First-principles data

According to mTASK, a two-dimensional (2D) nanosheet of SiBiTe₃ has an ionisation energy of 5.47 eV.
At the PBEsol level, the (11-20) surface plane of In₄GaAsSb₄ (space group R3m) (4.5 Å film) shows an ionisation energy of 4.88 eV.